Calculated properties

At the DFT (r2SCAN) level, Co$_{6}$ZnAl in P4/mmm shows a largest atomic moment of 2.19 μB, a magnetisation of 1.31 T, a size of the spin polarisation at Fermi level of 52 % and a lead of parallel spins over the best other order of 195 meV per magnetic atom. At the r2SCAN+U level, Mn$_{2}$IrO$_{6}$ in Pbcn shows a largest atomic moment of 2.77 μB, a magnetisation of 0.67 T, a size of the spin polarisation at Fermi level of 99 % and a lead of parallel spins over the best other order of 6 meV per magnetic atom. At the r2SCAN+rVV10 level, Nb$_{2}$OTe$_{2}$ in P2$_{1}$/m (remark: the magnetic order is undecided) shows a largest atomic moment of 0.13 μB, a magnetisation of 0.01 T and a size of the spin polarisation at Fermi level of 15 %. According to DFT (r2SCAN), Zr$_{3}$TaMn$_{3}$ in P6mm has a largest atomic moment of 3.38 μB, a magnetisation of 0.22 T, a size of the spin polarisation at Fermi level of 4 % and a lead of parallel spins over the best other order of -171 meV per magnetic atom. At the r2SCAN+rVV10 level, MoAgAsS in P-6m2 (remark: the magnetic order is undecided) shows a largest atomic moment of 0.11 μB, a magnetisation of 0.02 T, a size of the spin polarisation at Fermi level of 1 % and a lead of parallel spins over the best other order of 0.1 meV per magnetic atom. At the r2SCAN+U level, orthorhombic CaVO$_{3}$ shows a largest atomic moment of 0.75 μB, a magnetisation of 0.00 T and a lead of parallel spins over the best other order of -29 meV per magnetic atom. According to r2SCAN+U, Ba2BiFeO6 in Fm-3m has a largest atomic moment of 3.93 μB, a magnetisation of 0.00 T and a lead of parallel spins over the best other order of -127 meV per magnetic atom. At the r2SCAN+U+rVV10 level, Cu$_{3}$Si$_{4}$CO$_{12}$F$_{2}$ in P-1 (remark: the magnetic order is undecided) shows a largest atomic moment of 0.76 μB, a magnetisation of 0.13 T and a lead of parallel spins over the best other order of 0.0 meV per magnetic atom.